At the r2SCAN+U level, Cu23 Mg1 O24 [No. 2] shows a magnetic moment of 0.0 μB per atom.

According to HSEsol, Ge7 Sb1 Sc16 Se32 [No. 215] has a volume per atom of 25 Å^3/atom.

At the the study of a defect (r2SCAN, against HSE06's band edges, with one trapped carrier's self-interaction removed) level, As incorporated on the Se sublattice (AsSe) in 2H-ZnSe shows a ΔH_f of the defect at E_F = E_VBM + E_g/2 in its most favorable growth limit of 0.47 eV.

At the DFT (r2SCAN) level, Al3 Ni1 Ru2 [No. 65] shows a computed bandgap of 0.0 eV.